When gaseous RuCp (name: (cyclopentadienyl)ruthenium) is calculated with B2GP-PLYP-D3(BJ)//ωB97X-D3(BJ) (remark: not checked against measurements), the first adiabatic ionization energy is 5.60 eV and the EA_v is 0.48 eV. When gaseous MoCl5(NHMe2) (name: pentachloro(dimethylamine)molybdenum) is calculated with ωB97M-V//ωB97X-D3(BJ) (remark: not checked against measurements; far from the other functionals; a ground state's spin is unsure), the first adiabatic ionization energy is 8.89 eV. We ran ωB97M-V//ωB97X-D3(BJ) on gaseous SnH(PH3) (name: hydrido(phosphine)tin) (remark: not checked against measurements) and found that its first adiabatic ionization energy is 6.38 eV. When gaseous TiFCl2 (name: dichlorofluorotitanium) is calculated with B2GP-PLYP-D3(BJ)//ωB97X-D3(BJ) (remark: not checked against measurements), the first adiabatic ionization energy is 8.99 eV, the EA_v is 1.33 eV, the adiabatic EA is 1.72 eV and the anion vertical detachment energy is 2.16 eV. When gaseous CoOCl2 (name: dichlorooxocobalt) is calculated with ωB97M-V//ωB97X-D3(BJ) (remark: not checked against measurements; unsure, as CCSD(T) disagrees), the first adiabatic ionization energy (cation relaxes to a rearranged structure) is 10.38 eV. When gaseous WCl2(NH2) (name: amidodichlorotungsten) is calculated with B2GP-PLYP-D3(BJ)//ωB97X-D3(BJ) (remark: not checked against measurements; a ground state's spin is unsure), the first adiabatic ionization energy is 7.58 eV, the adiabatic EA is 1.08 eV and the anion vertical detachment energy is 1.11 eV. When gaseous Nb(O)H2 (name: dihydridooxoniobium) is calculated with CCSD(T)//ωB97X-D3(BJ) (remark: not checked against measurements; a ground state's spin is unsure), the first adiabatic ionization energy (cation relaxes to a rearranged structure) is 7.90 eV. We ran PBE0-D3(BJ)//ωB97X-D3(BJ) on gaseous RuO2(OH)2 (name: dihydroxodioxoruthenium) (remark: not checked against measurements) and found that its first adiabatic ionization energy is 9.97 eV, its EA_v is 2.03 eV, its adiabatic EA is 2.54 eV and its anion vertical detachment energy is 2.79 eV.